DFT results

r²SCAN+rVV10 run on fluorinated m-HfO₂(001) with 7.6 bridging F/nm², surface Hf atom (bonded to 4 O and 2 F, and to F of the adsorbate; 1.1 Å below the adsorbate-free surface's top heavy atom) beside intact adsorbed CF4, surface coverage 0.95 nm⁻² (remark: one of several forms of this termination; the surface is metastable, as it has a lower form) finished: minimum bond distance r_min(Hf–O) = 1.93 angstrom, longest Hf-O bond distance = 2.18 angstrom, minimum bond distance r_min(Hf–F) = 2.09 angstrom, longest Hf-F bond distance = 2.14 angstrom, interatomic distance of the Hf-F bond (substrate to adsorbate) = 2.55 angstrom